Computed values

formula	space group	case	method	remark	result
Ga5AlN5As	P3m1	-	LDA	-	computed energy of the lowest unoccupied state relative to the highest occupied state 0.000 eV
Mg2GeSiO6 (010)	P2_1/c	d_slab = 5.0 Å	HISS	-	valence band maximum below the vacuum level 7.8 eV
Al3CuCo2 (101)	P4/mmm	d_slab = 13.4 Å	r²SCAN	-	computed band-gap energy 0.0 eV
MoSSe	Pmma	-	HSE06+D3	-	unit-cell edge length a 12.85 angstrom; b 3.199 angstrom; c 5.533 angstrom; calculated density 6.047 g cm⁻³; mean distance to the closest neighbouring atom 2.420 angstrom; average interlayer spacing 6.423 angstrom
Au5Zn2Ga2	C2/m	(110) surface, 7.8 Å film	r²SCAN	-	DOS near EF (about ±0.2 eV) 0.305 states/eV per atom
PtSnZrSe4S2	Cm	-	rev-vdW-DF2	-	me* 0.72 m_e
Al5PtCo2Ir2	C2/m	neutral Pt on the Ir site (Pt_Ir), calculated in a cell of 30 atoms	rMS-RPBEl	-	DOS near EF (about ±0.4 eV) 0.353 states/eV per atom
SnGeSi10	P3m1	substitutional C on the Si site (C_Si) (site 9 of 10), 1 of 40 replaced	GFN1-xTB (tight binding)	-	computed energy of the lowest unoccupied state relative to the highest occupied state 0.000 eV
ZnPd2Fe (110)	P4/mmm	d_slab = 5.9 Å	HSE	-	DOS near EF (about ±0.2 eV) 0.201 states/eV per atom; spin polarization ratio near the Fermi energy -0.18 %; maximum local spin moment 3.549 μ_B
Ga7PdY2	P4mm	neutral H in an interstitial position (H_i), calculated in a cell of 30 atoms	GGA-PBEsol	-	DOS near EF (about ±0.4 eV) 0.299 states/eV per atom
famatinite Cu3SbS4	-	substitutional Ga on the Sb site (Ga_Sb), 1 of 4 replaced	r2SCAN+D3(BJ)-ATM+SOC	-	substitution energy E_sub -1.7 eV
Cs2NpBr6	Fm-3m	(111) surface, 6.3 Å film	r²SCAN	-	maximum local spin moment 3.181 μ_B
SnZn2Pt9	P4/mmm	neutral C in an interstitial position (C_i), calculated in a cell of 24 atoms	r²SCAN	-	DOS near EF (about ±0.4 eV) 0.511 states/eV per atom
CoMoP2	P63/mmc	(11-20) surface, 8.2 Å film	WC	-	E_vac − EF 4.7 eV
Ti3W5	C2/m	neutral W vacancy (next to 2 Ti and 6 W), 24-atom cell, W-rich	PET-MAD-S 1.6 (machine-learned potential)	-	formation energy E_f 3.7 eV
Ru7Mo (11-20)	P-6m2	d_slab = 6.8 Å	GGA-PBEsol	-	DOS near EF (about ±0.2 eV) 1.369 states/eV per atom
L12 CuAu3	-	substitutional Cr on the Au site (Cr_Au), 1 of 24 replaced	r2SCAN+rVV10	doubtful: it includes the strain energy of another functional's geometry	substitution energy E_sub -0.1 eV
Ti4Fe2As3	-	(010) film, about 11 Å thick ({10-10} on the underlying hexagonal axes), with Nb for the outermost Ti	r²SCAN	-	magnetic moment per atom 0.4 μB/atom
CuYS2	P2_1/c	substitutional Ba on the Y site (Ba_Y), 1 of 8 replaced	HSE	-	computed largest gap near EF 2.328 eV; computed energy of the lowest unoccupied state relative to the highest occupied state 0.000 eV
Tl2YNaCl6 (10-10)	R-3	d_slab = 8.7 Å	HSE	-	specific surface energy 0.2 J m-2
Pd2In	Pnma	(010) surface, 6.3 Å film	r2SCAN+SOC	-	DOS near EF (about ±0.2 eV) 0.434 states/eV per atom
Al3Pt4ScLa2	C222	-	BEEF-vdW	-	DOS near EF (about ±0.4 eV) 0.752 states/eV per atom
AlCoIrMn	F-43m	-	PBEsol+DMFT	-	maximum dynamically screened moment of a d shell in the paramagnetic state 3.441 μ_B; max. instantaneous d moment 3.629 μ_B
ordered CdS0.8Se0.2	I-4	-	r²SCAN	-	V/N 26 Å3/atom